With DFT (r2SCAN), we obtain for 4H-SiC (P63mc) at a substitutional P doping level of 3.8×10²⁰/cm³ (0.781% of Si lattice sites) (neutral dopant in a periodic supercell, quasi-cubic site with 4 C neighbors, undoped r2SCAN lattice parameters, 3m site symmetry, without SOC) (remark: the same calculation in HSE06 missed its lab check; another form is close in energy, and other methods may prefer it) an optical effective mass (undoped host with as many electrons in rigid bands) of 0.407 m_e and a unscreened plasma energy (undoped host with as many electrons in rigid bands) of 1.13 eV.

With HSE06 on r2SCAN+rVV10 geometries, we obtain for 2H-MoS2 (P63/mmc) with As on 6.25% of the S sites (2.3×10²¹ cm⁻³) (bulk layered crystal, periodic array of neutral dopants, at the undoped r2SCAN+rVV10 lattice, no spin-orbit coupling) (remark: this method missed its lab check) an optical effective mass (undoped host with as many holes in rigid bands) of 0.880 m_e and a unscreened plasma energy (undoped host with as many holes in rigid bands) of 1.90 eV.

Calculations on Si (Fd-3m) doped with 1.85 at.% substitutional Al (9.2×10²⁰ cm⁻³) (periodic charge-neutral doping, pristine r2SCAN lattice constants, SOC not included) with TASK on r2SCAN geometries (remark: the same calculation in HSE06 missed its lab check) yield an optical effective mass (undoped host with as many holes in rigid bands) of 0.338 m_e and a unscreened plasma energy (undoped host with as many holes in rigid bands) of 1.93 eV.

With LAK on r2SCAN geometries, we obtain for SiGe (space group F-43m) doped with B to 1.5×10²¹ cm⁻³ (6.25% substitution of Si) (chemically ordered alloy, periodic neutral impurities, r2SCAN lattice of the undoped host, spin-orbit coupling neglected) (remark: the same calculation in HSE06 missed its lab check) an optical effective mass (undoped host with as many holes in rigid bands) of 0.363 m_e and a unscreened plasma energy (undoped host with as many holes in rigid bands) of 2.36 eV.

With TASK on r2SCAN geometries, we obtain for SiGe (space group F-43m) doped with P to 1.5×10²¹ cm⁻³ (6.25% substitution of Si) (chemically ordered alloy, periodic neutral impurities, r2SCAN lattice of the undoped host, spin-orbit coupling neglected) (remark: the same calculation in HSE06 missed its lab check) an optical effective mass (undoped host with as many electrons in rigid bands) of 0.383 m_e and a unscreened plasma energy (undoped host with as many electrons in rigid bands) of 2.30 eV.

With LAK on r2SCAN geometries, we obtain for P-4m2 Si3Ge with 7.5×10²⁰ In atoms/cm³ occupying 6.25% of the Ge positions (chemically ordered alloy, periodic neutral impurities, r2SCAN lattice of the undoped host, spin-orbit coupling neglected) (remark: the same calculation in HSE06 missed its lab check) an optical effective mass (undoped host with as many holes in rigid bands) of 0.359 m_e and a unscreened plasma energy (undoped host with as many holes in rigid bands) of 1.70 eV.

Calculations on zinc-blende SiC (3C, F-43m) with 6.25% N substitution on the C sublattice (3.0×10²¹ dopants/cm³) (periodic charge-neutral doping, pristine r2SCAN lattice constants, SOC not included) with DFT (r2SCAN) (remark: the same calculation in HSE06 missed its lab check) yield an optical effective mass (undoped host with as many electrons in rigid bands) of 0.413 m_e and a unscreened plasma energy (undoped host with as many electrons in rigid bands) of 3.18 eV.

With LAK on r2SCAN+rVV10 geometries, we obtain for Ta-doped 2H-MoS2 (P63/mmc) with 4.17% of Mo sites substituted (7.7×10²⁰ cm⁻³) (bulk layered structure, periodically repeated neutral impurities, r2SCAN+rVV10 lattice of the pure host, spin-orbit coupling not included) (remark: the same calculation in HSE06 missed its lab check) an optical effective mass (undoped host with as many holes in rigid bands) of 0.853 m_e and a unscreened plasma energy (undoped host with as many holes in rigid bands) of 1.11 eV.

Calculations on Si (Fd-3m) doped with 1.56 at.% substitutional Sb (7.7×10²⁰ cm⁻³) (periodic charge-neutral doping, pristine r2SCAN lattice constants, SOC not included) with TASK on r2SCAN geometries (remark: the same calculation in HSE06 missed its lab check) yield an optical effective mass (undoped host with as many electrons in rigid bands) of 0.349 m_e and a unscreened plasma energy (undoped host with as many electrons in rigid bands) of 1.75 eV.

Calculations on Ga-substituted Si3Ge (P-4m2, 4.17% of the Si sublattice, dopant concentration 1.5×10²¹ cm⁻³) (ordered alloy, periodic array of neutral dopants, site beside 2 Si and 2 Ge, at the undoped r2SCAN lattice, site symmetry mm2, no spin-orbit coupling) with HSE06 on r2SCAN geometries (remark: this method missed its lab check; another form is close in energy, and other methods may prefer it) yield an optical effective mass (undoped host with as many holes in rigid bands) of 0.375 m_e and a unscreened plasma energy (undoped host with as many holes in rigid bands) of 2.36 eV.

Calculations on Si3Ge (P-4m2) with Al on 2.08% of the Ge sites (2.5×10²⁰ cm⁻³) (ordered alloy, periodic array of neutral dopants, at the undoped r2SCAN lattice, no spin-orbit coupling) with TASK on r2SCAN geometries (remark: the same calculation in HSE06 missed its lab check) yield an optical effective mass (undoped host with as many holes in rigid bands) of 0.286 m_e and a unscreened plasma energy (undoped host with as many holes in rigid bands) of 1.10 eV.

With TASK on r2SCAN geometries, we obtain for P-4m2 Si3Ge with 7.5×10²⁰ Bi atoms/cm³ occupying 6.25% of the Ge positions (chemically ordered alloy, periodic neutral impurities, r2SCAN lattice of the undoped host, spin-orbit coupling neglected) (remark: the same calculation in HSE06 missed its lab check; the sampled k-points may miss some valleys) an optical effective mass (undoped host with as many electrons in jellium) of 0.432 m_e and a unscreened plasma energy (undoped host with as many electrons in jellium) of 1.55 eV.

With DFT (r2SCAN), we obtain for 4H-SiC (P63mc) with Sb on 2.78% of the C sites (1.3×10²¹ cm⁻³) (periodic array of neutral dopants, site beside 4 Si (hexagonal), at the undoped r2SCAN lattice, site symmetry 3m, no spin-orbit coupling) (remark: the same calculation in HSE06 missed its lab check; another form is close in energy, and other methods may prefer it) an optical effective mass (undoped host with as many electrons in rigid bands) of 0.443 m_e and a unscreened plasma energy (undoped host with as many electrons in rigid bands) of 2.04 eV.

Calculations on hexagonal SiC (4H, P6₃mc) with 1.0×10²¹ In atoms/cm³ occupying 2.08% of the Si positions (ordered neutral h-site dopants, 4 C neighbors, undoped-host lattice (r2SCAN), site sym. 3m, w/o SOC) with LAK on r2SCAN geometries (remark: the same calculation in HSE06 missed its lab check; another form is close in energy, and other methods may prefer it) yield an optical effective mass (undoped host with as many holes in rigid bands) of 1.07 m_e and a unscreened plasma energy (undoped host with as many holes in rigid bands) of 1.14 eV.

With r2SCAN on r2SCAN+rVV10 geometries, we obtain for 2H-MoS2 (P63/mmc) with Re on 12.5% of the Mo sites (2.3×10²¹ cm⁻³) (bulk layered crystal, periodic array of neutral dopants, at the undoped r2SCAN+rVV10 lattice, no spin-orbit coupling) (remark: the same calculation in HSE06 missed its lab check; the sampled k-points may miss some valleys) an optical effective mass (undoped host with as many electrons in jellium) of 0.798 m_e and a unscreened plasma energy (undoped host with as many electrons in jellium) of 2.00 eV.

Calculations on As-doped 2H-WSe2 (P63/mmc) with 1.56% of Se sites substituted (5.0×10²⁰ cm⁻³) (bulk layered structure, periodically repeated neutral impurities, r2SCAN+rVV10 lattice of the pure host, spin-orbit coupling not included) with r2SCAN on r2SCAN+rVV10 geometries (remark: the same calculation in HSE06 missed its lab check; the sampled k-points may miss some valleys) yield an optical effective mass (undoped host with as many holes in jellium) of 0.889 m_e and a unscreened plasma energy (undoped host with as many holes in jellium) of 0.884 eV.